Computed values

B3LYP-D4/C-PCM with 12 explicit outer waters predicts that aqueous [Au(C2H4NO2)(OH)(H2O)]⁺ (square planar, singlet, ligand bound by 1 amine N and 1 carboxyl O; ligand, in any protonation state: glycinate) has a mean bond length from Au to the ligand's carboxyl O of 2.000 Å, a mean bond length from Au to the ligand's amine N of 2.021 Å, a mean bond length from Au to hydroxide of 1.980 Å, a mean bond length from Au to water of 2.044 Å, a number of hydrogen bonds donated to the outer waters of 5 and a number of hydrogen bonds accepted from the outer waters of 3.
r2SCAN-D4/SMD//B3LYP-D4 predicts that the aqueous oxidation of the Ga-As bond of Ga(OH)2(H2O)-AsH2 (a cluster model of GaAs) by H2O2 (1 further explicit water, etchant at 1 mol/L, a third alternative to the lowest path found, one-step oxidation) (remark: this method missed its lab check; a closed shell was kept, though an open one is lower; the metal has fewer neighbors than in many solids, so may react far more easily than its film; the metal may hold too few waters; ωB97M-V's barriers on metals are below measured ones) has a Gibbs energy barrier at 25 °C (largest rise from the reactants or any minimum reached first) of 65.6 kJ/mol.
HSE06 gives an Al vacancy near the interface of pseudomorphic Al0.25Ga0.75N on GaN(0001) (1.0 Å into the Al0.25Ga0.75N from interface 2, the N face, (000-1), of GaN against Al0.25Ga0.75N, at a site bonded to 4 N) (remark: one site in one model; this method missed its lab check) a transition level above valence band of Al0.25Ga0.75N (-1/-2) of 1.98 eV, a transition level below conduction band of Al0.25Ga0.75N (-1/-2) of 1.73 eV, a transition level above valence band of GaN (-2/-3) of 2.17 eV, a transition level below conduction band of GaN (-2/-3) of 1.04 eV, a transition level above valence band of Al0.25Ga0.75N (-2/-3) of 2.39 eV and a transition level below conduction band of Al0.25Ga0.75N (-2/-3) of 1.32 eV.
HSE06 predicts that a pair made of titanium at the hafnium position and magnesium at the hafnium position in monoclinic HfO2 (space group P2_1/c, #14) (charge -1, spin 1/2, about C1 symmetry, nucleus: O with 3 Hf at 2.03 to 2.16 Å, 2.9 Å from the atom with the most spin) (remark: this charge is never the stable one) has a principal ¹⁷O hyperfine value (smallest in size) of 0.28 MHz, a principal ¹⁷O hyperfine value (middle in size) of 0.60 MHz, a principal ¹⁷O hyperfine value (largest in size) of -13.3 MHz and a core-polarization part of the isotropic ¹⁷O hyperfine coupling of 3.74 MHz.
r2SCAN+rVV10 on rescaled r2SCAN geometries gives Cl bound to the O vacancy in RuO2 (space group P4_2/mnm, #136) (remark: not checked against measurements; run without spin, though r2SCAN would give the crystal moments) a log10 of the vacancies per host atom needed to trap half of the Cl (100 °C) of -87.2, a log10 of the vacancies per host atom needed to trap half of the Cl (400 °C) of -48.3 and a log10 of the vacancies per host atom needed to trap half of the Cl (800 °C) of -30.2.
HSE06 band edges on the r2SCAN+rVV10 line-up predicts that a shorted capacitor of tetragonal (P4mm) PbTiO3 (001) on SrO-ended SrRuO3(001) and under SrO-ended SrMoO3(001) (17 cation planes thick, ending in TiO2, cubic perovskite SrRuO3 and cubic perovskite SrMoO3 strained to fit the film, abrupt single-domain model, polarized away from the top interface) (remark: this method missed its lab check; carriers spilled into the film in r2SCAN+rVV10, so barriers and fields reflect a pinned band edge, not the interface) has an electron barrier (interface that the polarization points away from) of 1.28 eV, an electron barrier (interface that the polarization points toward) of 0.08 eV, a hole barrier (interface that the polarization points away from) of 1.60 eV and a hole barrier (interface that the polarization points toward) of 2.81 eV.
r2SCAN on HSE06 geometries gives a pair made of sulfur at the oxygen position and gallium at the silicon position in α-quartz SiO2 (charge 0, spin 1/2, about C1 symmetry, nucleus: S with 1 Si at 2.12 Å and 1 Ga at 2.34 Å, part of the defect and with the most spin) a quadrupole coupling eQVzz/h of ³³S of -34.1 MHz and a net spin on the atom (in its Voronoi cell) of 0.804 electrons.
r2SCAN+rVV10 predicts that SiH2I2 on clean Al(111) (coverage 0.91 per nm², intact) (remark: some Bader basins are ill defined) has a net Bader charge on the adsorbate of -1.39 e.
PBEsol predicts that a single additional Ar atom in CoSi2 (space group Fm-3m, #225) (having taken the site of one Co, which it pushed off) (remark: not checked against measurements; may not be converged with the cell's size; probably only metastable against splitting into two defects) has a formation energy relative to that of Ar's most stable site (extreme Co-rich limit, where a native defect costs no energy) of 0.13 eV, a formation energy relative to that of Ar's most stable site (extreme Si-rich limit, where a native defect costs no energy) of 0.99 eV and a formation energy relative to that of Ar's most stable site (chemical potentials midway between their two extremes) of 0.56 eV.
r2SCAN with a full core hole predicts that the mean spectrum of 8 random O atoms in amorphous In-Ga-Zn-O (In:Ga:Zn = 1:4:1) (defect-free, quenched sample 7, 1 eV broadening, energy scale calibrated to ZnO's measured peak) (remark: not checked against measurements; a learned potential made the glass) has a peak cross-section of the O K-edge absorption (the only peak) of 0.96 Mb.
PW6B95-D3(BJ)//ωB97X-D3(BJ) gives the silyl-transfer reaction WO2Cl2 + SiHCl3 → WO2(SiCl3)Cl + HCl in the gas phase (remark: not checked against measurements) a reaction enthalpy at 298 K of 119.7 kJ/mol.
PBEsol on HSE06 geometries predicts that a pair made of titanium at the hafnium position and phosphorus at the silicon position in zircon-type HfSiO4 (charge -1, spin 1, about Cs symmetry, nucleus: O with 1 Si at 1.61 Å, 1 Hf at 2.13 Å and 1 Ti at 2.22 Å, 2.22 Å from the atom with the most spin) has an isotropic ¹⁷O hyperfine coupling a of 4.61 MHz, an axial ¹⁷O hyperfine coupling b (A∥ = a + 2b) of 0.10 MHz, a quadrupole coupling eQVzz/h of ¹⁷O of -2.65 MHz and a net spin on the atom (in its Voronoi cell) of 0.033 electrons.
rev-vdW-DF2 predicts that SiCl4 adsorbed on Co/Si-terminated CoSi(100) precovered with 1.3 iPr-amd per nm² (1.56 nm² cell, iPr-amd: N,N'-diisopropylacetamidinate) has a shortest bond from adsorbate Cl to surface Co of 2.41 Å and a longest Cl-Si bond length within the adsorbate of 2.07 Å.
r2SCAN+rVV10 predicts that the reaction Cl* + H* → HCl(g) (recombinative desorption) at two top atoms that face each other across a trough (Ge-Cl and Ge-H) on otherwise H-saturated Si(110) (1.25 nm² cell) has a zero-point correction to the reaction energy (to the separated products) of -0.07 eV.
DD-PBE0 on HSE06 geometries predicts that a pair made of a gallium vacancy and calcium at the gallium position in beta-Ga2O3 (space group C2/m, #12) (charge -1, spin 1/2, on the Ga site with 4 O at a mean 1.84 Å and the Ga site with 6 O at a mean 2.00 Å, about C1 symmetry, nucleus: Ca with 7 O at 2.16 to 2.83 Å, part of the defect, 2.37 Å from the atom with the most spin) (remark: the isotropic part lacks core polarization) has an isotropic ⁴³Ca hyperfine coupling a of 1.39 MHz and an axial ⁴³Ca hyperfine coupling b (A∥ = a + 2b) of -0.17 MHz.
optB88-vdW//rev-vdW-DF2 predicts that the reaction Ni(EtCp)* → Ni(cyclo[C(CHCH3)CHCHCHCH])* + H* on Ni/Si-terminated NiSi(010) (axes b < a < c) (remark: the same calculation in rev-vdW-DF2 missed its lab check; the barrier may be too low, as DFT didn't follow the whole path) has an activation barrier from the adsorbed reactant of 0.70 eV.
HSE06 on r2SCAN geometries gives an O atom (bonded to 2 In and 1 Ga; 3.29 Å from the defect) at an O vacancy holding one H (charge -1; as H on metal; the missing O was bonded to 3 In; nearest metals In at 1.9 Å, In at 2.0 Å, In at 2.4 Å, In at 3.0 Å and Ga at 3.5 Å) in amorphous In-Ga-Zn-O (In:Ga:Zn = 3:2:1) (remark: such values missed their lab check; a learned potential made the glass; metals trap two of the electrons, and in HSE06 such forms are almost never as stable as charge +1) a quadrupole coupling C_Q of ¹⁷O of -4.65 MHz.
r2SCAN gives an O atom (bonded to 1 Ga and 2 Zn; to 1 Ga and 3 Zn without the defect; 3.77 Å from the defect) at an O vacancy with one H 3.8 Å away (charge -1; as H on metal; the missing O was bonded to 2 Ga and 1 Zn; the metals nearest to the vacant site are Zn at 1.7 Å, Ga at 1.8 Å, Zn at 2.1 Å, Zn at 2.4 Å and Zn at 2.8 Å) in amorphous Ga-Zn oxide (Ga:Zn = 1:2) (remark: not checked against measurements; a learned potential made the glass; metals trap two of the electrons, and in HSE06 such forms are almost never as stable as charge +1; without the cell's charged background, about 0.2 eV higher per unit of positive charge; with the core hole its sign may differ) an initial-state O 1s binding-energy shift (relative to its element's mean in the defect-free film) of -0.39 eV and an initial-state O 1s binding-energy shift (relative to the same atom without the defect) of -0.13 eV.
r2SCAN+rVV10 gives arsenic at the antimony position in stibnite (Sb2S3) (on the 4c site with 5 S neighbours at a mean 2.70 Å) a Bader charge of the As atom (defect charge +2) of 0.90 e, a Bader charge of the As atom (defect charge 0) of 0.90 e and a Bader charge of the As atom (defect charge -2) of 0.50 e.
G0W0@ωB97X-D3(BJ)//ωB97X-D3(BJ) predicts that gaseous SnF4(OMe2) (name: (dimethyl ether)tetrafluorotin) has a binding energy of occupied level 1 (counted from the highest, with levels of like energy grouped) of 12.6 eV.
r2SCAN+rVV10 predicts that polar orthorhombic (Pca21) HfO2 with Ce on 12.5% of the cation sites ((111) film at +2% biaxial strain, one quasi-random Hf28Ce4O64 cell, uniform polarization reversal with the polar and spacer layers swapping roles) (remark: not checked against measurements; another path to the same state is lower) has a switching barrier of 56.2 meV per formula unit.
HSE06 (partly with r2SCAN force constants) + T-matrix gives the carbon interstitial in c-Si (charge +1, 1 unpaired electron) (remark: not checked against measurements; leaves out scattering by the defect's spin or reorientation; from a small supercell, whose images affect the defect strongly) a lowest resonant phonon-scattering frequency (sharp or broad, from the scattering phase shifts) of 2.6 THz.
r2SCAN on HSE06 geometries gives a pair made of a zinc vacancy and sulfur at the oxygen position in wurtzite ZnO (space group P6_3mc, #186) (charge -1, spin 1/2, about Cs symmetry, nucleus: Zn with 3 O at 1.94 to 1.96 Å and 1 S at 2.31 Å, 2.31 Å from the atom with the most spin) (remark: this charge is never the stable one) a quadrupole coupling eQVzz/h of ⁶⁷Zn of 12.3 MHz and a net spin on the atom (in its Voronoi cell) of 0.019 electrons.
PBEsol ΔSCF on HSE06 geometries predicts that a Si atom (bonded to 4 Si at 2.34 to 2.43 Å; 2.3 Å from the defect's centre; 2.0 Å into the Si from the interface) at a Si vacancy (charge -1; spin moment 1 μB; 3.4 Å into the Si from the interface) in a stack of pseudomorphic Si0.5Ge0.5 on Si(001) (remark: atoms' shifts narrowly missed their lab check; one small model of the interface; the mean of any spin-split line; atoms move off their sites; the frozen core made Si's shifts 12% too large in test molecules; includes this model's interface dipole) has a core-level Si 2p binding-energy shift (relative to the mean line inside the Si0.5Ge0.5 without the defect) of -0.35 eV.
r2SCAN gives an O atom (bonded to 2 In and 1 Ga; 2.93 Å from the defect) at an O vacancy holding one H (charge +1; as H on metal; the missing O was bonded to 2 In and 1 Ga; nearest metals Ga at 1.8 Å, In at 2.1 Å, In at 2.6 Å, In at 3.2 Å and In at 3.7 Å) in amorphous In-Ga-Zn-O (In:Ga:Zn = 3:1:1) (remark: such values missed their lab check; a learned potential made the glass) a quadrupole coupling C_Q of ¹⁷O of 5.92 MHz and a field-gradient asymmetry η of 0.19.
rev-vdW-DF2 gives SiCl4 adsorbed on Si-terminated C54-TiSi2(111) precovered with 1.7 C6H6 per nm² (1.82 nm² cell) a net Bader charge on the adsorbate of -0.05 e, a work function change on adsorption of -0.02 eV and a highest harmonic wavenumber of the adsorbate of 591 cm-1.
ωB97M-V/SMD//B3LYP-D4 predicts that the aqueous cleavage of the Ti-O bond of Ti(OH)F2-OTi(OH)3 (a cluster model of TiO2) by HF with H3O⁺ (3 further explicit waters, etchant at 1 mol/L, its parts already together, a path on which the metal first binds the new group) (remark: this method missed its lab check; includes the metal's uptake of water; the metal may hold too few waters; forms with a further bridge, which can be much lower, were left out) has an electronic energy of the product complex relative to the separated reactants of -142.9 kJ/mol.
RPBE//rev-vdW-DF2 gives the step RhCl(CO)2* + Si* → Rh(CO)2* + SiCl* on Rh(211) with a preadsorbed Si coverage of 3.7 nm⁻² (1.07 nm² cell) (remark: a bond is so stretched that an adsorbate may be little more than its pieces; a ligand is bound by another atom than usual; an adsorbed state may be short-lived; it may split as it lands) an activation barrier from the separately adsorbed reactants of 0.69 eV.
HSE06 on r2SCAN geometries gives an H atom (neighbours Ga at 1.62 Å (which has 3 O), In at 2.13 Å (3 O); nearest O at 2.74 and 2.82 Å) at an O vacancy holding one H (charge 0; as H on metal; the missing O was bonded to 1 In, 1 Ga and 1 Zn; nearest metals Ga at 2.0 Å, In at 2.1 Å, Zn at 2.5 Å, Zn at 3.3 Å and Zn at 3.7 Å) in amorphous In-Ga-Zn oxide (In:Ga:Zn = 5:1:6) (remark: a learned potential made the glass; it may ionize in a larger cell; this form is never the stable one in HSE06) a net s spin on the atom (in its PAW sphere) of 0.023 electrons.
G0W0@ωB97X-D3(BJ)//ωB97X-D3(BJ) gives gaseous CF3CH=CF2 (name: 1,1,3,3,3-pentafluoropropene) a binding energy of occupied level 1 (counted from the highest, with levels of like energy grouped) of 11.3 eV, a binding energy of occupied level 2 (counted from the highest, with levels of like energy grouped) of 14.7 eV, a binding energy of occupied level 3 (counted from the highest, with levels of like energy grouped) of 15.4 eV, a binding energy of occupied level 4 (counted from the highest, with levels of like energy grouped) of 15.9 eV, a binding energy of occupied level 5 (counted from the highest, with levels of like energy grouped) of 16.2 eV and a binding energy of occupied level 6 (counted from the highest, with levels of like energy grouped) of 16.9 eV.
rev-vdW-DF2 gives CH3N(CH3)CH2CHNCH2 adsorbed on Al-terminated NiAl(100) a net Bader charge on the adsorbate of -2.05 e, a work function change on adsorption (one adsorbate per 1.0 nm²) of -0.91 eV and a highest harmonic wavenumber of the adsorbate of 3022 cm-1.
r2SCAN gives cerium-doped ZrO2, antipolar orthorhombic phase (Pbca), dopant concentration 12.5% of cation sites (clamped to the polar phase's (111) plane at 0% biaxial strain, in its own lowest orientation, one quasi-random Zr28Ce4O64 cell) (remark: not checked against measurements) an energy relative to the polar Pca21 film of 0.4 meV per formula unit.